DFT results

* reduced-density amorphous InGaZnO4 (ρ = 5.53 g cm⁻³), O atom (bonded to 1 In, 2 Ga and 1 Zn; to 1 In and 2 Ga without the defect; 3.12 Å from the defect) at interstitial H (charge +1; as a hydroxyl; nearest metals Zn at 2.6 Å, In at 2.7 Å, In at 2.8 Å, Ga at 3.2 Å and Ga at 3.2 Å): r2SCAN meta-GGA (remark: not checked against measurements; a learned potential made the glass; includes a lasting rearrangement of the glass; without the cell's charged background, about 0.2 eV higher per unit of positive charge; with the core hole its sign may differ) initial-state oxygen 1s core-electron binding energy minus its mean value in the film without defects 0.62 eV, O 1s binding energy shift in the initial-state approximation, relative to the same atom without the defect 0.60 eV